Calculated properties

Q: What does r²SCAN give for Mn at the Σ9 (221)[1-10] symmetric tilt grain boundary in fcc Ir (1.13 solute atoms per nm²) (remark: this method missed its lab check)?
A: The impurity segregation energy at its preferred segregation site, relative to its preferred site in bulk iridium (negative if bound) is -0.15 eV.